Within r²SCAN on HSE06 geometries, the Hg_Ge defect in rutile germanium dioxide (charge -1, spin 1/2, about D2h symmetry, nucleus: O with 2 Ge at 1.78 Å and 1 Hg at 2.15 Å, 2.15 Å from the atom with the most spin, mean of 2 alike) (remark: in a test radical the isotropic part was over 25% off the all-electron value) is found to have a ¹⁷O A_iso of 13.4 MHz and a uniaxial hyperfine constant b of the oxygen-17 nucleus (A∥ = a + 2b) of 0.35 MHz.
Within RPBE//r²SCAN+rVV10, the reaction O-GaEt2* + N2O → O-GaEt(OEt)* + N2 (oxidant's insertion; following O-H* + GaEt3 → O-GaEt2* + C2H6; the grafted Ga is bonded to one O and one OH of the surface) on low-cristobalite SiO2(101) carrying 4.9 single (Q³) SiOH groups per 100 Å² (cell area 1.63 nm²) (remark: not checked against measurements) is found to have an E_ads before reaction (negative = bound) of 0.13 eV, an overall reaction energy ΔE (isolated reactants → isolated products) of -2.80 eV, an energy of reaction with all products still adsorbed, relative to the isolated reactants of -2.69 eV and a ΔE_des (gaseous product) of -0.11 eV.
The Cl_O–Ca_Zr pair in monoclinic zirconia (charge 0, spin 1/2, on the O site with 3 Zr at a mean 2.09 Å, about C1 symmetry, nucleus: Zr with 6 O at 2.06 to 2.19 Å and 1 Cl at 2.48 Å, 4.42 Å from the atom with the most spin) was studied in DD-PBE0 on HSE06 geometries (remark: this charge is never the stable one; the isotropic part lacks core polarization), where its axial hyperfine parameter b of ⁹¹Zr (defined by A∥ = a + 2b) equals -0.71 MHz.
An O atom (bonded to 1 In and 2 Ga; 2.71 Å from the defect) at interstitial H (charge -1; as H on metal; nearest metals In at 1.8 Å, Ga at 2.2 Å, Ga at 2.5 Å, Ga at 2.7 Å and In at 2.8 Å) in a-InGaZnO (In:Ga:Zn = 1:4:1) was studied in r²SCAN (remark: such values missed their lab check; a learned potential made the glass; usually not the lowest form at this charge; includes a lasting rearrangement of the glass; the sign means little, as η is near 1), where its ¹⁷O quadrupole coupling C_Q (eQV_zz/h) equals 5.98 MHz and its asymmetry parameter η of the electric field gradient tensor equals 0.91.
Li on Ga's site next to Zn on Ga's site in wurtzite GaN (space group P63mc) (charge -1, spin 1, about Cs symmetry, nucleus: Ga with 4 N at 1.92 to 1.96 Å, 4.78 Å from the atom with the most spin, mean of 2 alike) was studied in HSE06 (remark: the isotropic part lacks core polarization), where its isotropic hf interaction constant a of ⁶⁹Ga equals -50.6 MHz and its anisotropic part (A∥ − a_iso)/2 of the ⁶⁹Ga hyperfine interaction equals -0.54 MHz.
the elementary step CHCHCHC* + * → CCHCHC* + H* on Pt(111) was studied in rev-vdW-DF2, where its C–H distance in the transition state, breaking bond equals 1.51 Å, its transition-state imaginary-mode wavenumber with immobile slab atoms, sign dropped equals 802 cm^-1, its net Bader charge of the adsorbate at the transition state equals -0.30 e and its zero-point energy contribution to the forward activation barrier equals -0.15 eV.
Within r²SCAN on r²SCAN+rVV10 geometries, the reaction Si-H + H2S → Si-SH + H2 of one molecule with one Si-H bond in a-Si:H with 10 at.% H (H12Si108 model) (at a representative 1.5 Å bond whose attacked Si binds 1 H and 3 Si and whose leaving H binds 1 Si) (remark: barely checked against measurements; a learned potential made the glass; some cells of the glass have a lower form; probably about 0.2 eV too low, to judge by coupled cluster on molecules) is found to have a transition state energy ETS (referenced to the free gas and pristine glass) of 2.23 eV.
An O atom (bonded to 1 In, 1 Ga and 1 Zn; to 1 In, 2 Ga and 1 Zn without the defect; 1.59 Å from the defect) at an O vacancy (charge +2; the missing O was bonded to 1 In, 2 Ga and 1 Zn; nearest metals In at 2.1 Å, Zn at 2.3 Å, Ga at 2.4 Å, Ga at 2.4 Å and In at 2.8 Å) in a-InGaZnO (In:Ga:Zn = 1:3:2) was studied in r²SCAN (remark: such values missed their lab check; a learned potential made the glass), where its ¹⁷O quadrupole coupling C_Q (eQV_zz/h) equals 4.56 MHz and its asymmetry parameter η of the electric field gradient tensor equals 0.67.
Within r²SCAN+rVV10, the CH4 adsorption complex on clean Ag(111) (non-dissociative adsorption, θ = 0.87 nm⁻²) is found to have a shortest nonbonded C···Ag distance between adsorbate C and surface Ag of 3.67 Å and a maximum adsorption-induced C–H bond length change of 0.003 Å.
Within HSE06 ΔSCF on r²SCAN geometries, Mg on Sc's site next to a vacancy of O in cubic Sc2O3 (space group Ia-3) (charge -1, on the Sc site with 6 O at 2.12 Å, atom: O with 3 Sc at 2.05 to 2.13 Å and 1 Mg at 2.13 Å, 2.1 Å from the defect) (remark: such values missed their lab check) is found to have an O 1s XPS chemical shift relative to the defect-free host of -0.59 eV.
The reaction Hf* + 4 F* + 2 Hdmae(g) → Hf vacancy + HfF2(dmae)2(g) + 2 HF(g) (dmae = 2-dimethylaminoethoxide) at a top Hf atom (originally bonded to 6 F; already out on the surface, 6.3 Å from its lattice site) on fluorinated (-111) surface of monoclinic HfO2 with 18.3 F atoms per nm² (on a reconstructed surface, cell area 1.31 nm²) was studied in RPBE//r²SCAN+rVV10 (remark: r2SCAN+rVV10 missed its lab check on which materials etch; the last uptake includes an O atom's return to its site; the surface has many rebuilt forms, and lower ones may exist; the surface is metastable, as it has a lower form), where its ΔE_rxn per atom removed (overall reaction) equals 1.59 eV.
Within r²SCAN+rVV10, a surface Hf atom (bonded to 5 O and N, and to N of the adsorbate; 1.2 Å below the adsorbate-free surface's top heavy atom) beside reacted Sn(NMe2)4 (turned into C8H25N4Sn (with H from the slab, on Hf and N)) on amino-functionalized (001) facet of monoclinic-phase HfO2, carrying 3.8 NH2 bridges and 3.8 OH bridges per nm² (θ = 0.95 nm⁻²) (remark: the surface is metastable, as it has a lower form; other products may be lower) is found to have a length of the shortest hafnium–oxygen bond of 2.01 Å, a Hf-O bond length (max) of 2.23 Å, a d(Hf–N) of 2.27 Å and a Hf–N bond length to the adsorbate of 2.80 Å.
Within r²SCAN, an ordered alloy with Pt on 1 of 16 Cu sites in Cu (space group Fm-3m) (neutral Cu15Pt cell of symmetry Im-3m, in tension along [110], other stresses relaxed) is found to have a volume change at 1% tensile strain of 0.3 %, a volume change at 2.5% tensile strain of 0.7 %, a volume change at 5% tensile strain of 1.2 %, a volume change at 6.2% tensile strain of 1.4 %, a volume change at 7.5% tensile strain of 1.5 % and a volume change at 8.8% tensile strain of 1.6 %.
The S_N–C_N pair in BN (boron nitride) (space group F-43m) (charge +1, spin 1/2, about Cs symmetry, nucleus: B with 3 N at 1.56 to 1.59 Å and 1 C at 1.57 Å, 1.57 Å from the atom with the most spin, mean of 2 alike) was studied in DD-PBE0 on HSE06 geometries, where its isotropic ¹¹B hyperfine coupling constant equals -11.7 MHz, its dipolar hyperfine coupling T of ¹¹B (A∥ = a_iso + 2T) equals 1.38 MHz, its boron-11 quadrupole coupling constant (QCC) equals -1.30 MHz and its Voronoi spin population of the atom equals -0.002 electrons.
The band of the rock of CH3 bonded to N (mixed with the antisymmetric N-C stretch of CH3 bonded to N; the 3rd highest in wavenumber of 3 such; 7 modes per cell) at the reacting site after the step Hf(NMe2)4 → Hf(NMe2)3* + NMe2* on clean (100) face of germanium with p(2×2)-ordered buckled dimers (1.3 nm² surface cell) was studied in rev-vdW-DF2 (remark: not checked against measurements; the product may have lower forms), where its infrared intensity per cell for polarization perpendicular to the surface equals 2.1 km/mol.
Within HSE06, a near-interface V_As in a pseudomorphic Al0.25Ga0.75As/GaAs(001) heterostructure (3.5 Å from interface 1 on the GaAs side, site with 4 Ga neighbors) (remark: one site in one model; the defect moves or rebonds away from this site; not converged with the cell's size; this method missed its lab check) is found to have a thermodynamic charge-state transition energy (-1/-3) from the valence band top of GaAs of 0.95 eV, a CTL (-1/-3) depth below the GaAs CBM of 0.30 eV, a thermodynamic charge-state transition energy (-1/-3) from the valence band top of Al0.25Ga0.75As of 1.09 eV and a CTL (-1/-3) depth below the Al0.25Ga0.75As CBM of 0.48 eV.
The La_Sn defect in ordered inverse spinel zinc orthostannate (space group P4_122) (chemical potentials referenced to the elemental phases) was studied in HSE06 (remark: a hybrid suits this metal reservoir poorly; not checked against measurements), where its formation energy ΔEf with the Fermi level at the center of the bandgap equals -1.32 eV, its defect charge state q (EF at midgap) equals -1 e, its formation energy (charge +1, Fermi level at VBM) equals -1.21 eV, its formation energy (charge 0, Fermi level at VBM) equals -0.47 eV and its formation energy (charge -1, Fermi level at VBM) equals 0.33 eV.
Within r²SCAN, Cl trapped at a vacancy of C in Ti2CN (space group I41/amd) (Cl next to 6 Ti and 5 N and 7 C, one N atom moved from its own site to a site of C) (remark: not checked against measurements; the lowest interstitial has a host atom off its site, which may take a high barrier to reach; in the undisturbed crystal it would dissolve less, bind to vacancies much more strongly and perhaps move faster; the small cell strains the interstitial, raising its energy; the lone vacancy reconstructs, with one N atom moved from its own site to a site of C) is found to have an Eb of interstitial Cl to the vacancy (no ZPE, Eb > 0 for attraction) of 6.12 eV and an Eb of interstitial Cl to the vacancy (with ZPE, Eb > 0 for attraction) of 6.12 eV.
The Zn_La defect in A-type lanthanum oxide (charge +2, spin 3/2, about C3v symmetry, nucleus: Zn with 4 O at 2.00 to 2.06 Å, part of the defect, 3.36 Å from the atom with the most spin) was studied in DD-PBE0 on HSE06 geometries (remark: a lower, rearranged state exists; the ground state is unsure; the isotropic part lacks core polarization), where its isotropic hyperfine coupling constant of ⁶⁷Zn equals -2.02 MHz and its b(⁶⁷Zn) (hyperfine convention A∥ = a + 2b) equals 0.04 MHz.
In adatom on free-standing single-layer 1H-MoS2 under 2% biaxial tensile strain, with one S vacancy in the top face and one in the bottom face as close as possible was studied in RPBE on r²SCAN+rVV10 geometries (remark: not checked against measurements), where its cross-layer diffusion barrier starting at the landing site equals 3.26 eV.
Within RPBE//rev-vdW-DF2, the cyclo[CH2CH2CHCHCHCHCHCH]* → cyclo[CH2CHCHCHCHCHCHCH]* + H* step on η2-CuAl(001) (Al/Cu termination, axes b < c < a) is found to have an activation energy from the adsorbed reactant of 1.42 eV and a saddle-point energy with respect to the gaseous reactant of 0.00 eV.
Within rev-vdW-DF2, the band of the symmetric W-F stretch of F bonded to Ru and W (one mode per cell) at the reacting site before the step WF5* → WF4* + F* (earlier: WF6 dissociates at its bond to F) on clean Ru(0001) surface (1.0 nm² surface cell) (remark: such values missed their lab check in r2SCAN+rVV10) is found to have a harmonic vibrational frequency of 511 cm^-1.
Within r²SCAN+rVV10, the band of the bend of SiH bonded to three Si (8 modes per cell) at the reacting site after the step SiCl4(g) → SiCl3* + Cl* (at two bonded surface atoms (bare Si and bare Si)) on Si(110) slab with H atoms on the remaining surface sites (1.3 nm² surface cell) (remark: the product may have lower forms) is found to have an intensity-weighted average harmonic wavenumber of 632 cm^-1 and a harmonic frequency with H replaced by D of 468 cm^-1.
An O atom (neighbours Ga at 1.83 Å (which has 5 O), Ga at 1.89 Å (5 O), In at 2.13 Å (5 O)) in InGaZnO4 (amorphous, quench rate = 270 K/ps) (quench 5, defect-free, rearranged to lower energy, 1 eV broadening, energies calibrated to expt. ZnO peak) was studied in LAK with a full core hole on r²SCAN geometries (remark: such values missed their lab check; a learned potential made the glass), where its leading-edge position of the O K-edge XAS at σ_abs = 0.25 Mb equals 532.30 eV, its spectral centroid Ec of the oxygen K-edge absorption in the range 528 to 548 eV equals 539.22 eV, its E_peak (O K-edge XAS, peak 1 of 2) equals 534.5 eV and its O K-edge absorption peak energy (2nd of 2 peaks) equals 539.3 eV.